Computed values

InGaZnO4 (amorphous, quench rate = 3 K/ps), O atom (bonded to 1 Ga and 2 Zn; 3.98 Å from the defect) at an O vacancy holding one H (charge +1; as H on metal; the missing O was bonded to 2 In and 1 Ga; nearest metals Ga at 1.8 Å, In at 2.0 Å, In at 2.4 Å, Zn at 3.2 Å and Zn at 3.3 Å) by HSE06 on r2SCAN geometries (remark: such values missed their lab check; a learned potential made the glass) → ¹⁷O quadrupolar coupling constant C_Q 5.37 MHz
α-cristobalite SiO2(101) surface with 4.9 single silanol groups per nm², band of the Hf-N stretch of N bonded to two C and Hf (mixed with the rock of CH3 bonded to N; one mode per cell) at the reacting site after the step O-H* + HfCp(NMe2)3 → O-Hf(C5H5)(NMe2)2* + HNMe2, cell area 1.6 nm² by PBEsol (remark: not checked against measurements; the product may have lower forms; rough, from few k-points) → infrared band strength per cell, summed over the two in-plane axes 19 km/mol